{"formula": "NbTcZr", "sg": "I4mm, no. 107", "xc": "r2SCAN", "calculated density [g/cm³]": 8.70, "ΔE vs. competing phases [meV/atom]": 9, "cohesive energy [eV atom⁻¹]": 6.43, "total density of states (TDOS) at EF [per eV per atom]": 0.71}
{"formula": "ZrSiPo", "sg": "P4/nmm", "xc": "r2SCAN", "ΔE for the lowest-energy site swap of two unlike atoms [eV]": 2.75}
{"formula": "rock-salt LuN", "xc": "r2SCAN", "heat of formation [eV atom⁻¹]": -2.07, "measured": "formation enthalpy = -72.2 kcal/mol (NaCl type)"}
{"formula": "BMo(1 1 4)", "sg": "I41/amd, no. 141", "xc": "r2SCAN", "surface formation energy [J/m^2]": 3.06}
{"formula": "In2O7Ti2(1 1 0)", "sg": "C2/m, no. 12", "xc": "r2SCAN", "valence band maximum below the vacuum level [eV]": 7.39}
{"formula": "OSr3Te2", "sg": "C2/c, no. 15", "xc": "r2SCAN", "net magnetization [μB/atom]": 0.00}
{"formula": "CN4Zr5", "sg": "R-3m, no. 166", "xc": "r2SCAN", "G-modulus [GPa]": 163, "Young's modulus (Y) [GPa]": 404}
{"formula": "CGeTa2(0001)", "sg": "P63/mmc, no. 194", "xc": "RPBE", "RPBE adsorption energy of O [eV]": -2.131}
{"formula": "CuSiTa", "sg": "Pnma, no. 62", "xc": "r2SCAN", "bulk modulus K [GPa]": 207}
{"formula": "MgSnZr6", "sg": "P-6m2, no. 187", "case": "Si at infinite dilution", "xc": "r2SCAN", "solution energy of Si relative to its pure element [eV]": -1.41, "silicon solution energy E_sol at saturation [eV]": 1.31, "change in supercell volume due to one Si atom [Å³]": -10.5}
{"formula": "Ni8GeSi7", "sg": "P-1", "case": "interstitial P", "xc": "r2SCAN", "remark": "with the framework broken", "binding energy of a single interstitial P atom [eV]": -2.59}
{"formula": "LiSbSc", "sg": "P4/nmm, no. 129", "xc": "r2SCAN+rVV10", "volume per atom [Å³ per atom]": 24.8}